{"compound": "CeCoSi", "space_group": "P4/nmm", "method": "MACE-MPA-0 (machine-learned potential)", "mean atomic volume [Å3/atom]": 18.3}
{"compound": "GeSi3", "space_group": "P2/m", "method": "DFT-r2SCAN", "lowest zone-centre optic mode frequency (negative when imaginary) [cm^-1]": 80.97}
{"compound": "O₆Sr₂TiZr", "space_group": "Fm3̄m", "method": "LAK", "electron effective mass [m₀]": 0.68}
{"compound": "NbS₂", "system": "2D sheet, +6% equibiaxial in-plane strain", "method": "DFT-PBEsol", "lowest zone-centre optic mode frequency (negative when imaginary) [cm^-1]": 174.9}
{"compound": "AlInSb₂", "space_group": "P3m1", "method": "MACE-MPA-0 (machine-learned potential)", "mean atomic volume [Å3/atom]": 32.9}
{"compound": "AsIn", "space_group": "P6₃/mmc", "method": "PET-MAD-S 1.6 (machine-learned potential)", "elastic Debye temperature θD [K]": 170.4, "expt.": "AsIn (sphalerite, F-43m): Debye temperature 249 K"}
{"compound": "In₂S₄Sr", "space_group": "Cccm", "system": "strained +1.5% in shear between [010] and [100]", "method": "DFT-PBE", "electron effective mass [m₀]": 0.27}
{"compound": "S₂Zr", "system": "2D sheet, +3% equibiaxial in-plane strain", "method": "HSE06@PBE", "ionization energy [eV]": 7.42}
{"compound": "AlN₆Sc₅", "space_group": "P31m", "method": "PET-OMat-S (machine-learned potential)", "C44 [GPa]": 124.7, "Poisson's ratio (Voigt–Reuss–Hill average)": 0.302, "speed of sound (longitudinal, polycrystalline) [km s⁻¹]": 8.464, "transverse acoustic velocity vT in polycrystalline form [km s⁻¹]": 4.511, "elastic Debye temperature θD [K]": 637.2}
{"compound": "Cl₃Cr", "system": "2D sheet", "method": "DFT-r2SCAN", "calculated minimum vertical band gap [eV]": 2.696}
{"compound": "Hf₂NbO₈Ti", "space_group": "P2", "system": "-1.5% strain applied along the [010] axis", "method": "DFT-PBEsol", "remark": "doubtful: the average over energy may be far from the value at the Fermi level itself, and can even change the other way", "N(E) within ~0.4 eV of EF [states/eV per atom]": 0.331, "spin polarization near the Fermi level [%]": 51.62}
{"compound": "AsCrSe₄", "system": "2D sheet", "method": "DFT-r2SCAN", "N(E) within ~0.2 eV of EF [states/eV per atom]": 0.274, "spin polarization near the Fermi level [%]": 2.19, "maximum atom-resolved spin moment [Bohr magnetons]": 2.562}
{"compound": "tetragonal SrZrO3", "space_group": "I4/mcm", "system": "-0.8% uniaxial strain along [001]", "method": "DFT-PBE", "remark": "doubtful", "orientationally averaged effective hole mass (harmonic average) [m₀]": 2.463}
{"compound": "GeMgN₂", "space_group": "P3m1", "system": "(0001) in-plane biaxial strain of +1%", "method": "PET-OMAD-S (machine-learned potential)", "lowest zone-centre optic mode frequency (negative when imaginary) [cm^-1]": 158.1}
{"compound": "hexagonal Gd2O3", "space_group": "P-3m1", "system": "-4.5% uniaxial strain along [1-100]", "method": "SevenNet-0 (machine-learned potential)", "elastic strain energy [meV/atom]": 9.510, "applied uniaxial stress (σ > 0 for tension) [GPa]": -4.862}
{"compound": "Ba₂BiO₆Ta", "space_group": "Fm3̄m", "method": "PW91", "formation energy [eV per atom]": -2.67}